[r²SCAN] Ca₆Ag₃Ge₅ [Cm]: average volume of calcium atoms by Bader partitioning = 15.0 Å³, average volume of silver atoms by Bader partitioning = 25.6 Å³, average volume of germanium atoms by Bader partitioning = 33.0 Å³
[r²SCAN] YAu₂Al [P6₃/mmc]: formation energy = -0.82 eV atom⁻¹